CH3C(CH3)NC(CH2)NCH(CH2)CH2 adsorbed on Ni/Si-terminated NiSi(010) (axes b < a < c)
functional: rev-vdW-DF2
minimum adsorbate–surface C–Ni distance: 2.02 angstrom
minimum adsorbate–surface N–Si distance: 1.75 angstrom
minimum adsorbate–surface C–Si distance: 1.94 angstrom
maximum C–C bond distance in the adsorbate: 1.55 angstrom
maximum C-N bond length within the adsorbate: 1.50 angstrom